DFT results

baddeleyite-type HfO₂, complex formed by a Nb dopant on a Hf site and the O vacancy, O site surrounded by 4 Hf atoms averaging 2.20 Å away, m_tot(q = 0) = 1 μB, m_tot(q = -1) = 2 μB by HSE06 (remark: such values missed their lab check) => E_rel (q = 0, from the q = -1 geometry) 0.81 eV, Huang–Rhys factor for lattice relaxation after the charge-state change -1 → 0, evaluated in charge state 0 16, effective phonon energy ħΩ in charge state 0, along the 0/-1 configuration coordinate 43 meV, E_rel (q = -1, from the q = 0 geometry) 0.78 eV, Huang–Rhys factor for lattice relaxation after the charge-state change 0 → -1, evaluated in charge state -1 15, effective phonon energy ħΩ in charge state -1, along the 0/-1 configuration coordinate 42 meV